{"formula": "GeSbV6", "sg": "Pm-3, #200", "case": "(111) facet, outermost layer half a layer of Ge, subsurface 3 V", "xc": "r²SCAN", "half the trace of the surface stress tensor (tensile positive) [N/m]": 0.7}
{"formula": "Ga4NiY", "sg": "Cmcm, #63", "case": "(112) facet, outermost layer Ga, subsurface Ni", "xc": "r²SCAN", "half the trace of the surface stress tensor (tensile positive) [N/m]": 1.6}
{"formula": "Fe2GaTi", "sg": "Fm-3m, #225", "case": "(110) facet, outermost layer Fe2GaTi, subsurface Fe2GaTi", "xc": "r²SCAN", "half the trace of the surface stress tensor (tensile positive) [N/m]": 1.4}
{"formula": "Ge2LaNi2Zr", "sg": "P-3m1, #164", "case": "(10-11) facet, outermost layer half a layer of Zr, subsurface Ni", "xc": "r²SCAN", "half the trace of the surface stress tensor (tensile positive) [N/m]": -0.1}
{"formula": "CoRh2Se4", "sg": "C2/m, #12", "case": "(100) facet, outermost layer half a layer of Co, subsurface 2 Se", "xc": "r²SCAN", "half the trace of the surface stress tensor (tensile positive) [N/m]": 0.6}
{"formula": "Ag2Sr", "sg": "Imma, #74", "case": "(101) facet, outermost layer Sr, subsurface 2 Ag", "xc": "r²SCAN", "half the trace of the surface stress tensor (tensile positive) [N/m]": 0.6}
{"formula": "FeLa3S7Si", "sg": "P63, #173", "case": "(11-20) facet, outermost layer half a layer of Fe2Si2S2, subsurface 2 S", "xc": "r²SCAN", "half the trace of the surface stress tensor (tensile positive) [N/m]": 0.3}
{"formula": "antiferroelectric NaCN", "sg": "Pmmn", "case": "(111) surface, ending in N over Na", "xc": "r²SCAN", "half the trace of the surface stress tensor (tensile positive) [N/m]": 0.0}
{"formula": "Hg3Li", "sg": "P63/mmc, #194", "case": "(10-10) facet, outermost layer LiHg, subsurface 2 Hg", "xc": "r²SCAN", "half the trace of the surface stress tensor (tensile positive) [N/m]": 0.3}
{"formula": "CaS3Sc2", "sg": "P-3m1, #164", "case": "(10-12) facet, outermost layer ScS, subsurface CaS", "xc": "r²SCAN", "half the trace of the surface stress tensor (tensile positive) [N/m]": 1.6}
{"formula": "Hf3GaN", "sg": "Cmcm", "case": "(130) surface, ending in Ga over Hf", "xc": "r²SCAN", "half the trace of the surface stress tensor (tensile positive) [N/m]": 2.5}
{"formula": "Cs2P3", "sg": "Fmmm, #69", "case": "(111) facet, outermost layer Cs, subsurface P, Cs and P", "xc": "r2SCAN+rVV10", "half the trace of the surface stress tensor (tensile positive) [N/m]": 0.2}